Relaxed structures from a DFT study of ZnEt2 adsorbed on bare diamond(100), with symmetric dimers (2×1)

They can include metastable forms and reference structures, such as a clean host or a free molecule. Learned potentials proposed many of the starting structures, and made any amorphous part.

A slab (C132H26Zn), relaxed in r2SCAN+rVV10 with the first 64 atoms held:
159
Lattice="10.0616 0 0 0 10.0616 0 0 0 31" pbc="T T F"
H 0.001 0.067 5
H 2.516 0.067 5
H 5.032 0.066 5
H 7.547 0.067 5
H 0.001 2.549 5.038
H 2.516 2.549 5.038
H 5.032 2.549 5.038
H 7.547 2.549 5.038
H 0 5.096 5.001
H 2.516 5.096 5.001
H 5.031 5.096 5.001
H 7.546 5.096 5.001
H 0 7.579 5.038
H 2.516 7.579 5.038
H 5.031 7.579 5.038
H 7.546 7.579 5.038
C 0.001 0.481 6.013
C 2.516 0.481 6.013
C 5.032 0.481 6.013
C 7.547 0.481 6.013
C 0.001 2.103 6.038
C 2.516 2.103 6.038
C 5.032 2.103 6.038
C 7.547 2.103 6.038
C 0.001 5.511 6.014
C 2.516 5.511 6.014
C 5.031 5.511 6.014
C 7.547 5.511 6.014
C 0 7.133 6.038
C 2.516 7.133 6.038
C 5.031 7.133 6.038
C 7.547 7.133 6.038
C 1.258 0.115 6.818
C 3.774 0.115 6.818
C 6.289 0.115 6.818
C 8.805 0.115 6.818
C 1.258 5.146 6.818
C 3.774 5.146 6.818
C 6.289 5.146 6.818
C 8.804 5.146 6.818
C 1.258 2.451 6.853
C 3.774 2.451 6.853
C 6.289 2.451 6.853
C 8.805 2.451 6.853
C 1.258 7.481 6.852
C 3.774 7.481 6.853
C 6.289 7.481 6.853
C 8.804 7.481 6.853
C 1.258 3.819 7.641
C 3.774 3.819 7.641
C 6.289 3.819 7.641
C 8.804 3.819 7.641
C 1.258 8.85 7.641
C 3.774 8.85 7.641
C 6.289 8.85 7.641
C 8.804 8.85 7.641
C 1.258 1.255 7.83
C 3.774 1.255 7.829
C 6.289 1.255 7.83
C 8.805 1.255 7.829
C 1.258 6.286 7.829
C 3.774 6.286 7.83
C 6.289 6.286 7.83
C 8.804 6.286 7.83
C -0.001 3.82 8.567
C 2.516 3.821 8.565
C 5.032 3.82 8.567
C 7.546 3.82 8.566
C 0.001 8.851 8.565
C 2.516 8.851 8.565
C 5.031 8.851 8.565
C 7.546 8.852 8.564
C 0 1.258 8.683
C 2.516 1.257 8.681
C 5.032 1.258 8.682
C 7.547 1.258 8.681
C 0.001 6.288 8.681
C 2.516 6.288 8.681
C 5.031 6.288 8.681
C 7.546 6.288 8.681
C 2.516 2.564 9.438
C 5.036 2.564 9.444
C 7.547 2.565 9.44
C 10.057 2.564 9.444
C 0.001 7.595 9.438
C 2.516 7.595 9.438
C 5.031 7.595 9.438
C 7.546 7.596 9.438
C 0 0.013 9.599
C 2.516 0.014 9.6
C 5.031 0.013 9.599
C 7.547 0.013 9.598
C 0 5.045 9.6
C 2.516 5.045 9.6
C 5.032 5.045 9.601
C 7.547 5.045 9.6
C 1.258 2.566 10.274
C 3.775 2.566 10.274
C 6.299 2.567 10.285
C 8.794 2.567 10.285
C 1.258 7.597 10.274
C 3.774 7.597 10.275
C 6.289 7.598 10.274
C 8.804 7.598 10.274
C 1.258 0.013 10.542
C 3.774 0.013 10.542
C 6.288 0.014 10.539
C 8.805 0.014 10.539
C 1.258 5.045 10.543
C 3.774 5.045 10.543
C 6.29 5.044 10.542
C 8.804 5.044 10.541
C 1.257 1.377 11.327
C 3.774 1.376 11.327
C 6.296 1.376 11.322
C 8.796 1.377 11.322
C 1.258 6.408 11.328
C 3.774 6.408 11.329
C 6.289 6.407 11.328
C 8.804 6.408 11.327
C 1.258 3.709 11.351
C 3.774 3.709 11.352
C 6.299 3.707 11.351
C 8.796 3.708 11.351
C 1.258 8.739 11.353
C 3.774 8.739 11.353
C 6.289 8.741 11.352
C 8.804 8.74 11.35
C 2.516 1.849 12.009
C 5.035 1.846 12.003
C 10.058 1.848 12.003
C 2.516 3.224 12.025
C 5.035 3.225 12.017
C 10.059 3.227 12.016
C 0 6.881 12.009
C 2.516 6.88 12.011
C 5.032 6.881 12.01
C 7.547 6.883 12.006
C 0 8.255 12.024
C 2.516 8.255 12.026
C 5.032 8.256 12.025
C 7.547 8.258 12.026
C 7.544 1.79 12.065
C 7.548 3.282 12.1
Zn 7.618 2.439 13.966
H 9.484 10.035 14.035
H 8.148 5.593 14.182
H 6.982 0.003 14.448
H 9.636 4.72 14.538
C 8.662 5.007 14.947
C 9.073 0.188 15.026
C 7.65 0.702 14.953
C 7.84 3.804 15.371
H 9.745 0.9 15.512
H 9.122 9.313 15.593
H 6.82 4.082 15.654
H 8.859 5.676 15.793
H 7.246 0.953 15.936
H 8.29 3.272 16.212

A slab (C132H26Zn), relaxed in r2SCAN+rVV10 with the first 64 atoms held:
159
Lattice="10.0616 0 0 0 10.0616 0 0 0 31" pbc="T T F"
H 0.001 0.067 5
H 2.516 0.067 5
H 5.032 0.066 5
H 7.547 0.067 5
H 0.001 2.549 5.038
H 2.516 2.549 5.038
H 5.032 2.549 5.038
H 7.547 2.549 5.038
H 0 5.096 5.001
H 2.516 5.096 5.001
H 5.031 5.096 5.001
H 7.546 5.096 5.001
H 0 7.579 5.038
H 2.516 7.579 5.038
H 5.031 7.579 5.038
H 7.546 7.579 5.038
C 0.001 0.481 6.013
C 2.516 0.481 6.013
C 5.032 0.481 6.013
C 7.547 0.481 6.013
C 0.001 2.103 6.038
C 2.516 2.103 6.038
C 5.032 2.103 6.038
C 7.547 2.103 6.038
C 0.001 5.511 6.014
C 2.516 5.511 6.014
C 5.031 5.511 6.014
C 7.547 5.511 6.014
C 0 7.133 6.038
C 2.516 7.133 6.038
C 5.031 7.133 6.038
C 7.547 7.133 6.038
C 1.258 0.115 6.818
C 3.774 0.115 6.818
C 6.289 0.115 6.818
C 8.805 0.115 6.818
C 1.258 5.146 6.818
C 3.774 5.146 6.818
C 6.289 5.146 6.818
C 8.804 5.146 6.818
C 1.258 2.451 6.853
C 3.774 2.451 6.853
C 6.289 2.451 6.853
C 8.805 2.451 6.853
C 1.258 7.481 6.852
C 3.774 7.481 6.853
C 6.289 7.481 6.853
C 8.804 7.481 6.853
C 1.258 3.819 7.641
C 3.774 3.819 7.641
C 6.289 3.819 7.641
C 8.804 3.819 7.641
C 1.258 8.85 7.641
C 3.774 8.85 7.641
C 6.289 8.85 7.641
C 8.804 8.85 7.641
C 1.258 1.255 7.83
C 3.774 1.255 7.829
C 6.289 1.255 7.83
C 8.805 1.255 7.829
C 1.258 6.286 7.829
C 3.774 6.286 7.83
C 6.289 6.286 7.83
C 8.804 6.286 7.83
C 0.001 3.821 8.565
C 2.516 3.821 8.565
C 5.031 3.821 8.565
C 7.547 3.821 8.565
C -0.001 8.851 8.567
C 2.516 8.852 8.565
C 5.032 8.851 8.567
C 7.547 8.851 8.565
C 0.001 1.258 8.681
C 2.516 1.258 8.681
C 5.031 1.258 8.681
C 7.547 1.258 8.68
C 0 6.289 8.683
C 2.516 6.288 8.681
C 5.032 6.289 8.683
C 7.547 6.288 8.682
C 0.001 2.565 9.438
C 2.516 2.564 9.438
C 5.031 2.565 9.438
C 7.547 2.564 9.437
C 2.516 7.595 9.437
C 5.036 7.595 9.444
C 7.547 7.594 9.44
C 10.057 7.594 9.444
C 0 0.015 9.599
C 2.516 0.014 9.6
C 5.032 0.015 9.599
C 7.547 0.015 9.598
C 0 5.045 9.6
C 2.516 5.045 9.6
C 5.032 5.044 9.6
C 7.547 5.044 9.599
C 1.258 2.566 10.274
C 3.773 2.566 10.274
C 6.289 2.566 10.274
C 8.804 2.566 10.274
C 1.257 7.597 10.274
C 3.774 7.597 10.274
C 6.299 7.596 10.285
C 8.794 7.596 10.285
C 1.258 0.014 10.542
C 3.774 0.014 10.542
C 6.289 0.014 10.539
C 8.805 0.014 10.539
C 1.258 5.044 10.543
C 3.774 5.044 10.542
C 6.289 5.045 10.541
C 8.804 5.045 10.542
C 1.258 1.377 11.328
C 3.773 1.377 11.328
C 6.289 1.377 11.325
C 8.804 1.376 11.327
C 1.258 6.408 11.327
C 3.773 6.407 11.326
C 6.298 6.408 11.326
C 8.794 6.409 11.327
C 6.297 8.74 11.346
C 8.797 8.74 11.346
C 1.258 3.708 11.354
C 3.774 3.708 11.353
C 6.289 3.708 11.351
C 8.804 3.709 11.353
C 1.258 8.74 11.351
C 3.774 8.74 11.351
C 0 1.848 12.01
C 2.516 1.849 12.01
C 5.032 1.849 12.009
C 7.546 1.847 12.011
C 0 3.224 12.025
C 2.516 3.224 12.026
C 5.032 3.224 12.024
C 7.546 3.222 12.022
C 2.516 6.88 12.01
C 5.035 6.878 11.999
C 10.058 6.88 12.002
C 2.516 8.256 12.024
C 5.035 8.257 12.018
C 10.058 8.258 12.018
C 7.545 6.821 12.084
C 7.549 8.313 12.081
H 5.623 0.058 14.026
Zn 7.469 7.634 13.969
H 6.751 4.524 14.141
H 8.12 0.004 14.461
H 5.34 5.485 14.577
C 6.308 5.123 14.94
C 7.442 9.372 14.959
C 6.023 9.897 15.02
C 7.226 6.257 15.358
H 5.34 9.189 15.497
H 5.977 0.77 15.591
H 8.235 5.901 15.588
H 6.099 4.447 15.777
H 7.835 9.114 15.943
H 6.849 6.793 16.231

A slab (C132H26Zn), relaxed in r2SCAN+rVV10 with the first 64 atoms held:
159
Lattice="10.0616 0 0 0 10.0616 0 0 0 31" pbc="T T F"
H 0.001 0.067 5
H 2.516 0.067 5
H 5.032 0.066 5
H 7.547 0.067 5
H 0.001 2.549 5.038
H 2.516 2.549 5.038
H 5.032 2.549 5.038
H 7.547 2.549 5.038
H 0 5.096 5.001
H 2.516 5.096 5.001
H 5.031 5.096 5.001
H 7.546 5.096 5.001
H 0 7.579 5.038
H 2.516 7.579 5.038
H 5.031 7.579 5.038
H 7.546 7.579 5.038
C 0.001 0.481 6.013
C 2.516 0.481 6.013
C 5.032 0.481 6.013
C 7.547 0.481 6.013
C 0.001 2.103 6.038
C 2.516 2.103 6.038
C 5.032 2.103 6.038
C 7.547 2.103 6.038
C 0.001 5.511 6.014
C 2.516 5.511 6.014
C 5.031 5.511 6.014
C 7.547 5.511 6.014
C 0 7.133 6.038
C 2.516 7.133 6.038
C 5.031 7.133 6.038
C 7.547 7.133 6.038
C 1.258 0.115 6.818
C 3.774 0.115 6.818
C 6.289 0.115 6.818
C 8.805 0.115 6.818
C 1.258 5.146 6.818
C 3.774 5.146 6.818
C 6.289 5.146 6.818
C 8.804 5.146 6.818
C 1.258 2.451 6.853
C 3.774 2.451 6.853
C 6.289 2.451 6.853
C 8.805 2.451 6.853
C 1.258 7.481 6.852
C 3.774 7.481 6.853
C 6.289 7.481 6.853
C 8.804 7.481 6.853
C 1.258 3.819 7.641
C 3.774 3.819 7.641
C 6.289 3.819 7.641
C 8.804 3.819 7.641
C 1.258 8.85 7.641
C 3.774 8.85 7.641
C 6.289 8.85 7.641
C 8.804 8.85 7.641
C 1.258 1.255 7.83
C 3.774 1.255 7.829
C 6.289 1.255 7.83
C 8.805 1.255 7.829
C 1.258 6.286 7.829
C 3.774 6.286 7.83
C 6.289 6.286 7.83
C 8.804 6.286 7.83
C 0 3.821 8.564
C 2.516 3.821 8.564
C 5.031 3.821 8.565
C 7.546 3.821 8.565
C 0 8.851 8.565
C 2.515 8.851 8.567
C 5.032 8.852 8.565
C 7.548 8.851 8.567
C 0 1.258 8.681
C 2.516 1.257 8.681
C 5.032 1.257 8.681
C 7.547 1.257 8.681
C 0 6.289 8.681
C 2.515 6.289 8.682
C 5.032 6.288 8.681
C 7.547 6.289 8.683
C 0 2.565 9.437
C 2.516 2.564 9.437
C 5.032 2.564 9.438
C 7.547 2.564 9.438
C 0 7.596 9.44
C 2.511 7.594 9.444
C 5.031 7.595 9.438
C 7.551 7.595 9.444
C 0.001 0.015 9.599
C 2.515 0.014 9.6
C 5.032 0.014 9.6
C 7.548 0.014 9.6
C 0 5.044 9.598
C 2.516 5.044 9.598
C 5.031 5.045 9.6
C 7.547 5.044 9.599
C 1.258 2.567 10.273
C 3.774 2.566 10.274
C 6.289 2.566 10.274
C 8.804 2.567 10.274
C 1.248 7.598 10.284
C 3.773 7.597 10.274
C 6.29 7.597 10.274
C 8.815 7.598 10.284
C 1.258 0.013 10.541
C 3.774 0.014 10.542
C 6.29 0.014 10.543
C 8.805 0.013 10.542
C 1.259 5.045 10.538
C 3.773 5.044 10.542
C 6.289 5.044 10.542
C 8.804 5.045 10.539
C 1.258 1.377 11.327
C 3.773 1.377 11.328
C 6.289 1.377 11.329
C 8.805 1.377 11.328
C 1.258 3.709 11.35
C 1.25 6.407 11.321
C 3.773 6.407 11.326
C 6.289 6.407 11.327
C 8.811 6.407 11.321
C 3.774 3.708 11.353
C 6.289 3.708 11.353
C 8.805 3.71 11.352
C 1.249 8.739 11.351
C 3.774 8.74 11.351
C 6.29 8.739 11.352
C 8.814 8.738 11.351
C 2.515 1.85 12.009
C 5.031 1.849 12.011
C 7.548 1.85 12.01
C 0.001 1.852 12.006
C 0.001 3.228 12.026
C 2.515 3.224 12.024
C 5.031 3.225 12.026
C 7.547 3.225 12.025
C 2.512 6.878 12.003
C 5.031 6.88 12.009
C 7.551 6.877 12.002
C 2.512 8.258 12.015
C 5.031 8.255 12.025
C 7.551 8.256 12.017
C 10.06 6.82 12.065
C 0.002 8.313 12.1
H 1.924 4.997 14.033
Zn 0.072 7.471 13.966
H 0.612 0.562 14.173
H 9.483 5.041 14.451
H 2.097 9.746 14.528
C 1.125 10.038 14.938
C 1.514 5.21 15.025
C 0.096 5.734 14.955
C 0.3 8.839 15.367
H 2.191 5.915 15.514
H 1.557 4.27 15.588
H 9.343 9.121 15.651
H 1.326 0.647 15.783
H 9.757 5.989 15.938
H 0.75 8.306 16.208

A slab (C132H26Zn), relaxed in r2SCAN+rVV10 with the first 64 atoms held:
159
Lattice="10.0616 0 0 0 10.0616 0 0 0 31" pbc="T T F"
H 0.001 0.067 5
H 2.516 0.067 5
H 5.032 0.066 5
H 7.547 0.067 5
H 0.001 2.549 5.038
H 2.516 2.549 5.038
H 5.032 2.549 5.038
H 7.547 2.549 5.038
H 0 5.096 5.001
H 2.516 5.096 5.001
H 5.031 5.096 5.001
H 7.546 5.096 5.001
H 0 7.579 5.038
H 2.516 7.579 5.038
H 5.031 7.579 5.038
H 7.546 7.579 5.038
C 0.001 0.481 6.013
C 2.516 0.481 6.013
C 5.032 0.481 6.013
C 7.547 0.481 6.013
C 0.001 2.103 6.038
C 2.516 2.103 6.038
C 5.032 2.103 6.038
C 7.547 2.103 6.038
C 0.001 5.511 6.014
C 2.516 5.511 6.014
C 5.031 5.511 6.014
C 7.547 5.511 6.014
C 0 7.133 6.038
C 2.516 7.133 6.038
C 5.031 7.133 6.038
C 7.547 7.133 6.038
C 1.258 0.115 6.818
C 3.774 0.115 6.818
C 6.289 0.115 6.818
C 8.805 0.115 6.818
C 1.258 5.146 6.818
C 3.774 5.146 6.818
C 6.289 5.146 6.818
C 8.804 5.146 6.818
C 1.258 2.451 6.853
C 3.774 2.451 6.853
C 6.289 2.451 6.853
C 8.805 2.451 6.853
C 1.258 7.481 6.852
C 3.774 7.481 6.853
C 6.289 7.481 6.853
C 8.804 7.481 6.853
C 1.258 3.819 7.641
C 3.774 3.819 7.641
C 6.289 3.819 7.641
C 8.804 3.819 7.641
C 1.258 8.85 7.641
C 3.774 8.85 7.641
C 6.289 8.85 7.641
C 8.804 8.85 7.641
C 1.258 1.255 7.83
C 3.774 1.255 7.829
C 6.289 1.255 7.83
C 8.805 1.255 7.829
C 1.258 6.286 7.829
C 3.774 6.286 7.83
C 6.289 6.286 7.83
C 8.804 6.286 7.83
C 0 3.821 8.565
C 2.516 3.82 8.566
C 5.031 3.821 8.565
C 7.547 3.82 8.566
C 0 8.851 8.565
C 2.516 8.852 8.565
C 5.031 8.852 8.565
C 7.547 8.852 8.566
C 0.001 1.258 8.681
C 2.516 1.257 8.681
C 5.031 1.258 8.681
C 7.547 1.257 8.681
C 0 6.288 8.681
C 2.516 6.289 8.681
C 5.031 6.288 8.681
C 7.547 6.289 8.682
C 0.001 2.565 9.438
C 2.515 2.563 9.439
C 5.031 2.565 9.438
C 7.548 2.563 9.439
C 0.001 7.595 9.438
C 2.515 7.596 9.439
C 5.031 7.595 9.438
C 7.547 7.596 9.439
C 0.001 0.014 9.601
C 2.516 0.014 9.601
C 5.031 0.014 9.601
C 7.547 0.014 9.601
C 0.001 5.045 9.601
C 2.516 5.045 9.601
C 5.031 5.045 9.601
C 7.546 5.045 9.601
C 1.256 2.567 10.276
C 3.774 2.564 10.275
C 6.289 2.564 10.275
C 8.807 2.567 10.276
C 1.256 7.597 10.275
C 3.774 7.599 10.274
C 6.288 7.599 10.274
C 8.807 7.597 10.275
C 1.257 0.014 10.544
C 3.774 0.014 10.543
C 6.289 0.014 10.543
C 8.806 0.014 10.544
C 1.258 5.045 10.543
C 3.774 5.045 10.543
C 6.289 5.045 10.543
C 8.804 5.045 10.543
C 1.258 1.377 11.329
C 3.773 1.377 11.327
C 6.289 1.377 11.327
C 8.805 1.377 11.329
C 1.258 6.409 11.327
C 3.775 6.409 11.327
C 6.288 6.409 11.327
C 8.805 6.409 11.327
C 1.258 3.707 11.352
C 3.774 3.707 11.353
C 6.288 3.707 11.353
C 8.805 3.707 11.352
C 1.258 8.739 11.353
C 3.773 8.74 11.352
C 6.289 8.74 11.352
C 8.805 8.739 11.354
C 2.516 1.845 12.016
C 5.031 1.848 12.01
C 7.547 1.845 12.016
C 0.001 1.853 12.005
C 0.001 3.236 12.047
C 2.516 3.219 12.016
C 5.031 3.223 12.027
C 7.546 3.218 12.016
C 0.001 6.87 12.028
C 2.516 6.886 11.999
C 5.031 6.881 12.013
C 7.547 6.886 11.999
C 0.001 8.252 12.022
C 2.516 8.259 12.031
C 5.031 8.256 12.024
C 7.547 8.259 12.031
H 2.422 5.137 13.641
H 7.6 5.127 13.637
Zn 10.042 5.014 14.358
C 1.906 5.07 14.607
C 8.115 5.056 14.602
H 2.22 4.111 15.036
H 7.807 4.091 15.023
H 2.061 7.199 15.076
H 7.941 7.179 15.087
C 2.34 6.232 15.505
C 7.671 6.207 15.508
H 6.586 6.214 15.658
H 3.425 6.25 15.655
H 8.131 6.143 16.498
H 1.88 6.172 16.494

A slab (C132H26Zn), relaxed in r2SCAN+rVV10 with the first 64 atoms held:
159
Lattice="10.0616 0 0 0 10.0616 0 0 0 31" pbc="T T F"
H 0.001 0.067 5
H 2.516 0.067 5
H 5.032 0.066 5
H 7.547 0.067 5
H 0.001 2.549 5.038
H 2.516 2.549 5.038
H 5.032 2.549 5.038
H 7.547 2.549 5.038
H 0 5.096 5.001
H 2.516 5.096 5.001
H 5.031 5.096 5.001
H 7.546 5.096 5.001
H 0 7.579 5.038
H 2.516 7.579 5.038
H 5.031 7.579 5.038
H 7.546 7.579 5.038
C 0.001 0.481 6.013
C 2.516 0.481 6.013
C 5.032 0.481 6.013
C 7.547 0.481 6.013
C 0.001 2.103 6.038
C 2.516 2.103 6.038
C 5.032 2.103 6.038
C 7.547 2.103 6.038
C 0.001 5.511 6.014
C 2.516 5.511 6.014
C 5.031 5.511 6.014
C 7.547 5.511 6.014
C 0 7.133 6.038
C 2.516 7.133 6.038
C 5.031 7.133 6.038
C 7.547 7.133 6.038
C 1.258 0.115 6.818
C 3.774 0.115 6.818
C 6.289 0.115 6.818
C 8.805 0.115 6.818
C 1.258 5.146 6.818
C 3.774 5.146 6.818
C 6.289 5.146 6.818
C 8.804 5.146 6.818
C 1.258 2.451 6.853
C 3.774 2.451 6.853
C 6.289 2.451 6.853
C 8.805 2.451 6.853
C 1.258 7.481 6.852
C 3.774 7.481 6.853
C 6.289 7.481 6.853
C 8.804 7.481 6.853
C 1.258 3.819 7.641
C 3.774 3.819 7.641
C 6.289 3.819 7.641
C 8.804 3.819 7.641
C 1.258 8.85 7.641
C 3.774 8.85 7.641
C 6.289 8.85 7.641
C 8.804 8.85 7.641
C 1.258 1.255 7.83
C 3.774 1.255 7.829
C 6.289 1.255 7.83
C 8.805 1.255 7.829
C 1.258 6.286 7.829
C 3.774 6.286 7.83
C 6.289 6.286 7.83
C 8.804 6.286 7.83
C 0.001 3.821 8.563
C 2.516 3.821 8.564
C 5.031 3.821 8.563
C 7.547 3.821 8.562
C 5.035 8.849 8.571
C 10.059 8.849 8.57
C 2.516 8.851 8.564
C 7.546 8.85 8.565
C 0.001 1.256 8.681
C 2.516 1.257 8.681
C 5.032 1.256 8.681
C 7.547 1.257 8.68
C 2.516 6.288 8.679
C 5.034 6.291 8.685
C 7.546 6.29 8.68
C 10.06 6.29 8.684
C 0.001 2.564 9.437
C 2.516 2.564 9.438
C 5.031 2.564 9.437
C 7.547 2.566 9.435
C 2.516 7.596 9.435
C 7.547 7.596 9.441
C 5.043 7.595 9.453
C 10.051 7.594 9.452
C 2.516 0.013 9.601
C 5.033 0.013 9.601
C 7.546 0.014 9.598
C 10.06 0.013 9.601
C 0 5.044 9.596
C 2.516 5.043 9.597
C 5.032 5.044 9.596
C 7.547 5.043 9.592
C 1.258 2.566 10.274
C 3.774 2.566 10.274
C 6.29 2.57 10.271
C 8.804 2.57 10.271
C 1.257 7.595 10.272
C 3.774 7.594 10.272
C 6.319 7.594 10.303
C 8.777 7.594 10.3
C 1.257 0.012 10.543
C 3.775 0.012 10.543
C 6.292 0.011 10.541
C 8.801 0.009 10.539
C 1.258 5.044 10.538
C 3.773 5.044 10.538
C 6.289 5.048 10.531
C 8.804 5.047 10.531
C 1.257 1.377 11.329
C 3.774 1.377 11.329
C 6.29 1.378 11.327
C 8.803 1.378 11.326
C 6.288 3.714 11.345
C 8.805 3.713 11.344
C 1.257 6.405 11.321
C 3.775 6.405 11.319
C 6.311 6.409 11.316
C 8.782 6.408 11.318
C 8.783 8.728 11.348
C 1.259 3.71 11.351
C 3.773 3.71 11.351
C 1.256 8.736 11.351
C 3.775 8.736 11.35
C 6.311 8.733 11.358
C 2.516 1.85 12.01
C 5.033 1.851 12.01
C 7.547 1.861 11.998
C 10.06 1.852 12.008
C 0 3.228 12.022
C 2.516 3.225 12.024
C 5.032 3.228 12.021
C 7.547 3.241 12.031
C 2.516 6.875 12.005
C 5.038 6.863 11.999
C 10.054 6.869 11.994
C 5.038 8.242 12
C 10.054 8.248 12.007
C 2.516 8.251 12.026
C 7.545 6.726 12.172
C 7.55 8.368 12.207
H 7.869 0.018 13.469
C 7.651 9.011 13.593
Zn 7.528 5.741 13.861
H 8.545 8.592 14.066
H 5.575 9.383 14.156
C 6.466 8.878 14.537
H 6.183 7.836 14.715
H 6.363 3.013 14.886
C 7.495 4.769 15.522
H 6.715 9.328 15.5
H 8.451 4.244 15.616
H 5.36 4.28 15.571
C 6.33 3.784 15.659
H 7.471 5.505 16.334
H 6.346 3.277 16.629
